DFT results

When the gas-phase dissociation ZrCl(NMe2)2⁻ → Zr(NMe2)2⁻ + Cl is calculated with ωB97M-V//ωB97X-D3(BJ) (remark: not checked against measurements), the dissociation energy at 0 K is 5.50 eV.
We ran ωB97M-V//ωB97X-D3(BJ) on the gas-phase dissociation ZrCpH2⁻ → ZrH2⁻ + Cp (remark: not checked against measurements) and found that its dissociation energy at 0 K is 4.67 eV.
When the gas-phase dissociation of the weakly bound complex NCl2⁻ into NCl and Cl⁻ is calculated with ωB97M-V//ωB97X-D3(BJ) (remark: not checked against measurements), the dissociation energy at 0 K is 0.47 eV.
We ran ωB97M-V//ωB97X-D3(BJ) on the gas-phase dissociation HfCl4(OMe2)⁻ → HfCl3(OMe2)⁻ + Cl (remark: not checked against measurements) and found that its dissociation energy at 0 K is 5.09 eV.